2H-aluminum nitride, titanium–germanium defect pair (Ti_Al–Ge_Al), charge -1, spin 1/2, about Cs symmetry, nucleus: Al with 4 N at 1.83 to 1.91 Å, 3.29 Å from the atom with the most spin, mean of 2 alike by HSE (remark: the isotropic part lacks core polarization) → ²⁷Al principal hyperfine constant A_ii (smallest in magnitude) 7.14 MHz, principal ²⁷Al hyperfine coupling of second-largest magnitude 7.80 MHz, ²⁷Al principal hyperfine constant A_ii (largest in magnitude) 9.74 MHz
α-aluminium oxide (R-3c), zirconium–germanium defect pair (Zr_Al–Ge_Al), charge -1, spin 1/2, about C3 symmetry, nucleus: Al with 6 O at 1.79 to 1.99 Å, 2.99 Å from the atom with the most spin, mean of 3 alike by HSE (remark: the isotropic part lacks core polarization) → ²⁷Al principal hyperfine constant A_ii (smallest in magnitude) 3.48 MHz, principal ²⁷Al hyperfine coupling of second-largest magnitude 3.89 MHz, ²⁷Al principal hyperfine constant A_ii (largest in magnitude) 4.92 MHz